DFT results

crystal, space group, system, method, remark, A_iso(¹¹⁵In) [MHz], ¹¹⁵In dipolar hyperfine coupling T (A∥ = A_iso + 2T) [MHz]
IGZO, P2/m, "Mn substituting for Ga (Mn_Ga), Ga and Zn ordered in rows, charge +2, spin 1, about Cs symmetry, nucleus: In with 6 O at 2.15 to 2.34 Å, 3.61 Å from the atom with the most spin", PBEsol on HSE06 geometries, the isotropic part lacks core polarization, 11.4, 1.77
bixbyite In2O3, Ia-3, "interstitial O, charge -1, spin 1/2, about C1 symmetry, nucleus: In with 7 O at 2.18 to 2.43 Å, 2.43 Å from the atom with the most spin", HSE06 hybrid DFT, this charge is never the stable one; the isotropic part lacks core polarization, -48.1, -1.01